{"compound": "TiNb", "space_group": "P21/m", "method": "DFT (r2SCAN)", "net magnetic moment [μB per atom]": 0.01}
{"compound": "Li2AgPaS4", "space_group": "P2/m", "method": "DFT (r2SCAN)", "r2SCAN gap without the coupling [eV]": 0.59}
{"compound": "MgRuPtGa", "space_group": "Pmmm", "method": "DFT (r2SCAN)", "formation energy [eV per atom]": -0.55}
{"compound": "PbCeAg2Cl8", "space_group": "P2/m", "method": "r2SCAN + SOC", "valence spin splitting [meV]": 0.00, "valence spin splitting coefficient α [eV Å]": 0.00, "conduction spin splitting [meV]": 0.00, "conduction spin splitting coefficient α [eV Å]": 0.00}
{"compound": "Li5BiO5", "space_group": "C2/m", "method": "r2SCAN shifted to the HSE06 gap", "refractive index at long wavelengths": 1.86, "electronic permittivity": 3.46, "refractive index at 589 nm": 1.92, "birefringence at long wavelengths": 0.021, "birefringence at 589 nm": 0.024, "Abbe number": 20}
{"compound": "VOF2", "space_group": "P1", "method": "r2SCAN+U", "other spins edge below the valence band top [eV]": 0.13, "other spins edge above the conduction band bottom [eV]": 0.39}
{"compound": "CoIrPt6", "space_group": "I4/mmm", "method": "DFT (r2SCAN)", "formation energy [eV per atom]": -0.06}
{"compound": "Y3Ga3Al", "space_group": "C2/m", "method": "DFT (r2SCAN)", "field gradient Vzz (Al) [×10²¹ V/m²]": -1.05, "field gradient's asymmetry (Al)": 0.99, "quadrupole coupling size (Al) [MHz]": 3.73, "highest NQR line (Al) [MHz]": 0.990}
{"compound": "Pb2Cm2O7", "space_group": "Fd-3m", "method": "DFT (r2SCAN)", "electrons per atom (filled shells, Cm 5f)": 7.1, "band centre from the valence band top (filled shells, Cm 5f) [eV]": -1.25, "electrons per atom (filled shells, O 2p)": 4.9, "band centre from the valence band top (filled shells, O 2p) [eV]": -2.79}
{"compound": "RbZn4AsP2", "space_group": "P4/mmm", "method": "hybrid DFT (HSE06)", "calculated band gap [eV]": 1.03}
{"compound": "Mg3Au4Ga", "space_group": "P4/mmm", "method": "DFT (r2SCAN)", "field gradient Vzz (Ga) [×10²¹ V/m²]": 1.61, "field gradient's asymmetry (Ga)": 0.00, "quadrupole coupling size (Ga) [MHz]": 6.67, "highest NQR line (Ga) [MHz]": 3.34}
{"compound": "Hf3Zr3MnBi2", "space_group": "P-62m", "method": "DFT (r2SCAN)", "volume [Å³ per atom]": 22.2}